Calculated properties

[r²SCAN] CaGaP [Pnma, #62], (210) face: surface energy = 0.76 J m⁻²
[r²SCAN] Cd4OS3 [Pmn21, #31], (120) face: surface energy = 0.47 J m⁻²
[r²SCAN] CsPt2P2 [I4/mmm, #139], (105) face: surface energy = 0.18 J m⁻²
[r²SCAN] Ruddlesden-Popper Ca3Ti2O7, (001) face: surface energy = 1.14 J m⁻²
[r²SCAN] Na3HgF7 [P1], (011) surface (remark: may be polar): surface energy = 0.20 J m⁻²
[r²SCAN] Zr4C2O [C2/m, #12], (001) face: surface energy = 1.76 J m⁻²
[r2SCAN+rVV10] sillenite-type Bi12AlO20, (110) face: surface energy = 0.71 J m⁻²
[r²SCAN] Nb2MoB2 [P4/mbm], (211) surface: surface energy = 3.28 J m⁻²
[r²SCAN] Li3Sr3Ni4N4 [Immm], (101) surface: surface energy = 0.86 J m⁻²
[r²SCAN] BaZnSn3 [I4mm, #107], (213) face: surface energy = 0.49 J m⁻²
[r²SCAN] LiMgGaF6 [P42nm], (103) surface: surface energy = 0.85 J m⁻²
[r²SCAN] YMgPd [P-62m, #189], (11-21) face: surface energy = 1.08 J m⁻²
[r2SCAN+rVV10] CdI2-type cobalt(II) iodide, (10-10) face: surface energy = 0.34 J m⁻²
[r²SCAN] Lu2CoGa8 [P4/mmm, #123], (101) face, nonmagnetic calculation: surface energy = 1.26 J m⁻²
[r²SCAN] Zr2Al3C4 [P63/mmc, #194], (0001) face: surface energy = 1.71 J m⁻²
[r2SCAN+D4] Cu2SiSe3 [Cc], (111) surface (remark: may be polar): surface energy = 0.57 J m⁻²